monoclinic La2Mn3O14Sb3 in C2/m by HSE06 → high-frequency relative permittivity 4.12, optical refractive index 2.03, double refraction 0.080, sub-bandgap reflectance 0.116, αe 34.0 Å³ per formula unit
tetragonal BaMnNd2S5 in I4/mcm by r2SCAN and PBEsol+U → vibrational frequency with the highest IR intensity 129 1/cm, integrated intensity of the strongest infrared absorption band 1152 km/mol, total IR intensity 4310 km/mol, highest polar longitudinal optical phonon frequency 406 1/cm
monoclinic F2NaNbO2 in P21/c, electrons by r2SCAN with spin–orbit coupling → absolute Seebeck coefficient S(T = 600 K) at doping level N = 1e+18 cm⁻³ -783 μV K⁻¹, absolute Seebeck coefficient S(T = 600 K) at doping level N = 1e+19 cm⁻³ -585 μV K⁻¹, absolute Seebeck coefficient S(T = 600 K) at doping level N = 1e+20 cm⁻³ -386 μV K⁻¹, absolute Seebeck coefficient S(T = 600 K) at doping level N = 1e+21 cm⁻³ -183 μV K⁻¹
orthorhombic O7STe2 in Pmn21, electrons by HSE06 with spin–orbit coupling → absolute Seebeck coefficient S(T = 600 K) at doping level N = 1e+18 cm⁻³ -706 μV K⁻¹, absolute Seebeck coefficient S(T = 600 K) at doping level N = 1e+19 cm⁻³ -508 μV K⁻¹, absolute Seebeck coefficient S(T = 600 K) at doping level N = 1e+20 cm⁻³ -313 μV K⁻¹, absolute Seebeck coefficient S(T = 600 K) at doping level N = 1e+21 cm⁻³ -141 μV K⁻¹